Calculated properties

zb-GaN:Sr,Ge with Sr on 16.7% and Ge on 16.7% of cation sites, stress-free, Ga₃₂Sr₈Ge₈N₄₈ SQS supercell, one configuration / r²SCAN+rVV10 / effective coordination number of N 3.4 / mean bond length of N 1.948 Å
layered hexagonal (held flat) AlN with Zn on 8.33% of the cation sites and Hf on 8.33% of the cation sites, clamped to the wurtzite phase's (0001) plane at 0% biaxial strain, one quasi-random Al40Zn4Hf4N48 cell / r²SCAN+rVV10 / effective coordination number of N 3.5 / mean bond length of N 1.849 Å